Computed values

* WTiSiGe3 (C2), (100) surface, 4.2 Å film: PBEsol+DMFT largest screened d-shell local moment in the paramagnetic phase 0.114 Bohr magnetons, maximum instantaneous local moment of a d shell 1.604 Bohr magnetons, quasiparticle mass enhancement 1.046
* Fe₈Pt (No. 139): PBEsol+DMFT largest screened d-shell local moment in the paramagnetic phase 2.159 Bohr magnetons, maximum instantaneous local moment of a d shell 2.543 Bohr magnetons
* HfFe₅B₂ (No. 71), chlorine at the boron position (Cl_B), Cl doping level: 25%: PBEsol+DMFT largest screened d-shell local moment in the paramagnetic phase 1.927 Bohr magnetons, maximum instantaneous local moment of a d shell 2.387 Bohr magnetons
* Ni₅O₈ (No. 166): PBEsol+DMFT largest screened d-shell local moment in the paramagnetic phase 1.812 Bohr magnetons, maximum instantaneous local moment of a d shell 1.874 Bohr magnetons
* MgScCrS₄ (No. 74), neutral chromium-on-magnesium antisite (Cr_Mg), 28-atom supercell: PBEsol+DMFT largest screened d-shell local moment in the paramagnetic phase 3.968 Bohr magnetons, maximum instantaneous local moment of a d shell 4.078 Bohr magnetons
* CoNi₂Cu₂ (No. 164), (101̄0) surface, slab thickness = 8.6 Å: PBEsol+DMFT largest screened d-shell local moment in the paramagnetic phase 1.298 Bohr magnetons, maximum instantaneous local moment of a d shell 1.763 Bohr magnetons, quasiparticle mass enhancement 2.871
* TaNb4VC3 (P3m1), N substituting for C (next to 3 Nb and 3 V), 1 in 12: PBEsol+DMFT largest screened d-shell local moment in the paramagnetic phase 0.174 Bohr magnetons, maximum instantaneous local moment of a d shell 1.818 Bohr magnetons
* FeAl₆ (No. 63): PBEsol+DMFT largest screened d-shell local moment in the paramagnetic phase 0.086 Bohr magnetons, maximum instantaneous local moment of a d shell 1.627 Bohr magnetons
* Y₃Pd₃Si₂Ge (No. 189): PBEsol+DMFT largest screened d-shell local moment in the paramagnetic phase 0.031 Bohr magnetons, maximum instantaneous local moment of a d shell 0.781 Bohr magnetons, quasiparticle mass enhancement 1.017
* MnCo2Sn (Fm-3m), Bi substituting for Co, 1 in 16: PBEsol+DMFT largest screened d-shell local moment in the paramagnetic phase 3.609 Bohr magnetons, maximum instantaneous local moment of a d shell 3.746 Bohr magnetons
* KSmPdO3 (C2/m), (100) surface, 6.3 Å film: PBEsol+DMFT largest screened d-shell local moment in the paramagnetic phase 0.000 Bohr magnetons, maximum instantaneous local moment of a d shell 0.859 Bohr magnetons
* Mg₂Ni₃O₈ (No. 12), sulfur at the oxygen position (S_O) (next to 1 Mg and 2 Ni), site fraction 1/16: PBEsol+DMFT largest screened d-shell local moment in the paramagnetic phase 0.882 Bohr magnetons, maximum instantaneous local moment of a d shell 1.339 Bohr magnetons
* VPd3 (Pm-3m): PBEsol+DMFT largest screened d-shell local moment in the paramagnetic phase 1.606 Bohr magnetons, maximum instantaneous local moment of a d shell 2.376 Bohr magnetons
* FeNiCu₂ (No. 99): PBEsol+DMFT largest screened d-shell local moment in the paramagnetic phase 2.220 Bohr magnetons, maximum instantaneous local moment of a d shell 2.565 Bohr magnetons
* Ca₂TiPd₃Sb₄ (No. 115), neutral antimony-on-palladium antisite (Sb_Pd) (4-fold site), 30-atom supercell: PBEsol+DMFT largest screened d-shell local moment in the paramagnetic phase 0.315 Bohr magnetons, maximum instantaneous local moment of a d shell 1.692 Bohr magnetons
* Mn₃Ge (No. 194), indium at the germanium position (In_Ge), In doping level: 16.7%: PBEsol+DMFT largest screened d-shell local moment in the paramagnetic phase 1.706 Bohr magnetons, maximum instantaneous local moment of a d shell 2.515 Bohr magnetons